1. NaLiPtH4 (I-4m2): DFT-PBE mean electronic relative permittivity 3.885, long-wavelength refractive index (mean over directions) 1.971
2. Sr4H4Br3Cl (I4mm): DFT-PBE mean electronic relative permittivity 3.764, long-wavelength refractive index (mean over directions) 1.940, birefringence (extraordinary less ordinary index) -0.001
3. defect chalcopyrite cadmium indium telluride: DFT-PBE (remark: doubtful) mean electronic relative permittivity 9.772, long-wavelength refractive index (mean over directions) 3.126
4. Cu₄I₃Br (P4̄3m): DFT-PBEsol (remark: doubtful: differences from other cells or methods may come from unequal k-meshes, smearings or other settings) mean electronic relative permittivity 7.157, long-wavelength refractive index (mean over directions) 2.675